Calculated properties

With MACE-MPA-0 (machine-learned potential), we obtain for Ta6W5Ru (space group Immm) a heat of formation of -0.18 eV/atom. Calculations on LaAsP (space group P21/c) with r²SCAN+SOC (remark: doubtful: it includes the strain energy of another functional's geometry) yield a heat of formation of -1.24 eV/atom. Calculations on Ba3Pb5O8 (space group I4mm) with SevenNet-0+D3(BJ) (machine-learned potential) yield a heat of formation of -1.70 eV/atom. Calculations on Ta2Mo4BC3 (space group Amm2) with rev-vdW-DF2 (remark: doubtful: it includes the strain energy of another functional's geometry) yield a heat of formation of 0.00 eV/atom.